the NH3-aided aqueous reaction of water with the SiO2 model cluster SiF3-OSi(OH)3 that breaks the Si–O bond (3 additional explicit H₂O, etchant at 1 mol L⁻¹, alternative pathway (associative) rather than the lowest found) was studied in PBE0-D3(BJ)/SMD//B3LYP-D4 (remark: this method missed its lab check), where its free energy of activation ΔG_act (25 °C, max. rise from reactants or any prior minimum) equals 71.0 kJ/mol.
Within HSE06 on r2SCAN geometries, an O atom (bonded to 3 In and 1 Zn; 3.13 Å from the defect) at an O vacancy (charge 0; the missing O was bonded to 2 In and 1 Zn; nearest metals In at 1.7 Å, In at 2.0 Å, Zn at 2.6 Å, Ga at 3.4 Å and Ga at 3.7 Å) in amorphous InGaZnO4 (remark: such values missed their lab check; a learned potential made the glass) is found to have a ¹⁷O NMR quadrupolar coupling parameter C_Q of -1.64 MHz.
Within optB88-vdW//r2SCAN+rVV10, the reaction Cl* + SiH3Me → H* + SiH2MeCl (SiH3Me = methylsilane) on chlorine-passivated Si0.5Ge0.5(100)-(2×1) surface with a single Cl on every dimer atom (1.22 nm² periodic slab model) (remark: r2SCAN+rVV10 missed its lab check on barriers; one random arrangement of the alloy) is found to have a reaction barrier from the adsorbed state of 1.15 eV and an apparent activation energy relative to the separated reactants of 0.89 eV.
polar Pca2₁ HfO2 containing Cr on 6.25% of cation sites together with compensating O-site vacancies on 1.56% of O sites (cell and ions relaxed to zero stress, single Hf30Cr2O63 SQS cell) was studied in r2SCAN (remark: not checked against measurements), where its ⟨ε_∞⟩ equals 4.75.
Within ωB97X-D3(BJ), gaseous AlH2(NEtMe2)⁺ (singlet, cation of: (ethyldimethylamine)dihydridoaluminium) is found to have a zero-point vibrational energy (ZPVE) of 4.549 eV.
An O atom (neighbours Zn at 2.06 Å (which has 4 O), Zn at 2.07 Å (5 O), In at 2.07 Å (5 O), In at 2.19 Å (5 O); 2.52 Å from the defect) at an O vacancy (charge +2; the missing O was bonded to 3 In and 1 Zn; nearest metals Zn at 2.1 Å, In at 2.4 Å, In at 2.6 Å, In at 2.7 Å and Zn at 2.8 Å) in a-In-Zn-O (cation ratio In:Zn = 1:1) was studied in LAK with a full core hole on r2SCAN geometries (remark: such values missed their lab check; a learned potential made the glass), where its shift in the O K-edge absorption threshold with respect to the same atom without the defect equals -0.45 eV and its O K-edge absorption centroid shift relative to the same atom without the defect equals -0.14 eV.
Within PBE0-D3(BJ), gaseous Se(iBu)2 is found to have a d(Se-C), centre to ligand of 1.951 Å, an IAO atomic charge at the Se centre of 0.12 e and a QTAIM atomic charge q(Se) at the central atom of 0.14 e.
Within BEEF-vdW on rescaled rev-vdW-DF2 geometries, Pt substituting for one Al atom at a depth of 2.3 Å in Al-terminated θ-CuAl2(001) (remark: the same calculation in rev-vdW-DF2 missed its lab check on pure metals) is found to have a substitutional energy of Pt at the Al site (μ_Pt and μ_Al from the pure solids) of -1.08 eV and an E_seg (vs. equivalent site 4.7 Å deep, negative when this site is preferred) of -0.07 eV.